Calculated properties

Compound; Symmetry; System; Method; Remark; Result
In3Al3As4P2; #8; -; r²SCAN; -; harmonic average of the effective mass of holes over crystal directions 0.252 mₑ
CaIn2Sb; P4/mmm; -; PET-MAD-S 1.6 (machine-learned potential); -; "elastic tensor component C44 15.05 GPa; polycrystalline Poisson's ratio ν (Hill average) 0.309; polycrystalline longitudinal elastic wave velocity v_l 3.215 km/s; isotropic aggregate V_S 1.689 km/s; Debye temperature (elastic) 187.3 K"
VSe; P63/mmc; +2.4% biaxial strain in the (10-10) plane; PBEsol; not the ground state; "DOS within ~0.2 eV of E_F 1.027 states/eV per atom; mean carrier speed at the Fermi energy 2.208 10⁵ m/s; electron spin polarization in an energy window around E_F 50.34 %; maximum spin magnetic moment on a single atom 1.873 μB; strain energy E_s 7.663 meV per atom; average in-plane stress (tensile positive) 3.085 GPa"
GeSnSTe; #160; -; PBEsol; -; atomic volume 25.0 Å³/atom
Fe2PtAgNi4; #123; -; MACE-MPA-0 (machine-learned potential); -; ΔE_f 0.03 eV/atom
Ba3WO6; Fm-3m; -; r²SCAN; -; electron effective mass m* 0.69 mₑ
Ca2GeO4; #40; -; HSE06; -; calculated E_g (direct) 5.231 eV
Sr2SnO4; #138; ε_biax = +1.2% in the (001) plane; r²SCAN; -; strain component in the direction normal to (001) -0.953 %